First-principles data

the reaction Sc(Me-amd)3(g) + SiHCl3(g) → ScSi(s) + 4 C2H2(g) + 4 HCN(g) + 13/2 H2(g) + N2(g) + 3 HCl(g) (Me-amd: N,N'-dimethylacetamidinate) was studied in ωB97M(2) with measured sublimation enthalpies and rev-vdW-DF2's formation energy of the solid (remark: the same calculation in ωB97M-V missed its lab check), where its enthalpy change of the reaction at 298 K equals 19.59 eV.
the reaction W((CH3)3CN)2(N(CH3)2)2(g) + 12 O3(g) → W(s) + 12 CO(g) + 15 H2(g) + 2 N2(g) + 12 O2(g) was studied in ωB97M(2) with measured sublimation enthalpies (remark: the same calculation in ωB97M-V missed its lab check), where its enthalpy change of the reaction at 298 K equals -32.77 eV.
Within ωB97M-V with measured sublimation enthalpies, the reaction CoCp2(g) + 20 N2O(g) → Co(s) + 10 CO2(g) + 5 H2(g) + 20 N2(g) (remark: this method missed its lab check) is found to have an enthalpy change of the reaction at 298 K of -61.80 eV.
Within ωB97M-V with measured sublimation enthalpies, the reaction Cu(hfac)2(g) + 4 O2(g) + 2 NH3(g) → Cu(s) + Hhfac(g) + 5 CO2(g) + N2(g) + 6 HF(g) (Hhfac: hexafluoroacetylacetone (enol), hfac: hexafluoroacetylacetonate) (remark: this method missed its lab check) is found to have an enthalpy change of the reaction at 298 K of -19.43 eV.
the reaction Pt(CH3)2(CO)2(g) + 5/3 O3(g) → Pt(s) + 2/3 CO2(g) + 2 CO(g) + 5/3 O2(g) + 4/3 CH4(g) + 1/3 H2O(g) was studied in ωB97M-V with measured sublimation enthalpies (remark: this method missed its lab check), where its enthalpy change of the reaction at 298 K equals -7.90 eV.